compound & symmetry & system & functional & remark & result \\
\hline
MgSc2O4 & I4/mmm & - & PBEsol & - & volume 10.7 Å³ per atom \\
WS2 & - & sheet & revPBE & - & ionization energy 5.58 eV \\
GeSe2 & - & sheet & PBE & - & work function 5.54 eV \\
CrS2 & I-42d & - & TPSS & doubtful: it includes the strain energy of another functional's geometry & formation energy -0.28 eV per atom \\